Computed values

C9H6FNO3S (P-1) by r2SCAN+D3(BJ)-ATM -> average electron effective mass 3.34 m_e
triclinic Rb2AuI3Br2 (P-1, #2) by DFT (PBEsol) (remark: doubtful: the gap is so narrow that the bands may be inverted) -> average electron effective mass 0.07 m_e
monoclinic BeAs2 (C2/c, #15), at a pressure of 8 GPa by hybrid DFT (HSE06) (remark: doubtful) -> average electron effective mass 0.36 m_e
In4S4TeSe (Cm) by r2SCAN+D3(BJ) -> average electron effective mass 0.39 m_e
PbIBr2 (C2/m) by DFT (LDA) -> average electron effective mass 0.61 m_e
CS2 (Cmce), at 0.5 GPa by rVV10 -> average electron effective mass 0.81 m_e
CdI2-type hafnium diselenide, uniaxial strain ε = +3% along [0001] by GLLB-SC -> average electron effective mass 0.51 m_e
rhombohedral COTe (R3m, #160) by r2SCAN+D3(BJ) -> average electron effective mass 1.08 m_e
triclinic SnPbCd2Br4I4 (P-1, #2) by r2SCAN+rVV10 -> average electron effective mass 0.60 m_e
rhombohedral SrGeF (R-3m, #166) by HSEsol -> average electron effective mass 0.10 m_e
tetragonal AlHfTaO6 (P42nm, #102) by TM -> average electron effective mass 1.01 m_e
O3-sodium cobalt oxide, uniaxial strain ε = +1% along [1-100] by WC (remark: doubtful) -> average electron effective mass 1.09 m_e